First-principles data

Within scalar-relativistic Hartree-Fock, an isolated neutral Mo–Tl atom pair (lowest state found, referenced to the free atoms) (remark: not checked against measurements; lacks spin-orbit coupling, which matters here) is found to have an interaction energy at a separation of 1.8 Å of 14.43 eV, an interaction energy at a separation of 2 Å of 6.929 eV, an interaction energy at a separation of 2.2 Å of 3.226 eV, an interaction energy at a separation of 2.4 Å of 1.379 eV and an interaction energy at a separation of 2.6 Å of 0.513 eV.
Within a collision-limit estimate on ωB97M-V//PBE0-D3(BJ), the gas-phase reaction BMe2(OSiMe3) → BMe2 + OSiMe3 (remark: not checked against measurements) is found to have an upper bound on log10(k∞/s⁻¹) at 200 °C of -49.5, an upper bound on log10(k∞/s⁻¹) at 300 °C of -37.3 and an upper bound on log10(k∞/s⁻¹) at 400 °C of -28.8.
Within DFT (r2SCAN), a Ti dopant on a Si site (Ti_Si) in tungsten silicide (WSi2) (space group No. 139) is found to have an Ω_rel (supercell size: 225 sites) of 5.6 Å³, a minimum interatomic distance between the defect atom and Si of 2.60 Å and a Bader net charge of the titanium atom forming the defect of 1.33 e.
the reaction Ru(EtCp)(dmpd)* → Ru(CH3C(CH)CHC(CH2)CH3)(EtCp)* + H* on Ru(0001) (dmpd: 2,4-dimethylpentadienyl) was studied in optB88-vdW//rev-vdW-DF2 (remark: the same calculation in rev-vdW-DF2 missed its lab check), where its transition-state level on the energy profile, with the gas-phase reactant as zero equals -0.94 eV.
Within DFT (LDA), Ca-doped rutile TiO2 with 1 Ca replacing Ti and 2 interstitial H per 8 formula units (energetically most favorable arrangement found, stress-free monoclinic cell (Cm), referred to ideal rutile axes with a ≤ b) (remark: the same calculation in r2SCAN+rVV10 missed its lab check; undoped rutile TiO2 comes out much too soft) is found to have a soft-mode wavenumber along a of 196 cm^-1, an ω_soft (E ∥ b) of 170 cm^-1, a frequency of the soft mode polarized along c of 242 cm^-1, an a-axis soft-mode contribution normalized to the a-axis ionic dielectric constant of 0.50, a soft-mode dielectric strength normalised to the sum over all polar phonons (E ∥ b) of 0.21 and a soft-mode fraction of the ionic dielectric constant along c of 0.30.
Within rev-vdW-DF2, SiH3SiH2* → SiH3* + SiH2* on Si-terminated CoSi2(111) (remark: not checked against measurements; a bond is so stretched that an adsorbate may be little more than its pieces) is found to have a surface reaction energy ΔE, each adsorbate in its own cell of -0.35 eV.
Within PBE0-D3(BJ)//ωB97X-D3(BJ), the reaction CFI(g) + e⁻ → CF⁺(g) + I(g) + 2e⁻ is found to have a thermochemical threshold at 0 K of 11.42 eV.
subsurface interstitial F under the W(110) surface (the most weakly bound atom of an adsorbed layer of 5.3 F atoms/nm² (3 per cell), with the others left on the surface, most stable site 2.15 to 4.3 Å deep) was studied in RPBE on rescaled rev-vdW-DF2 geometries (remark: the same calculation in rev-vdW-DF2 missed its lab check on pure metals), where its ΔE vs. F(ads) equals 6.47 eV.